Crystal; System; Theory; Remark; Lowest principal static permittivity; Middle principal static permittivity; Highest principal static permittivity
perovskite SrTiO3 with 1 Ba for Sr in 4 formula units; (110) film at 0% biaxial strain, space group Pm, pseudocubic axes a ≤ b, single domain at 0 K and fixed strain; GGA-PBEsol; "the same calculation in r2SCAN+rVV10 missed its lab check; functionals disagree over twofold along one direction; for one orientation of the dopants; the cell is polar, so this may be a frozen ferroelectric's response; omits the quantum motion that keeps real SrTiO3 non-polar"; 95.7; 208; 227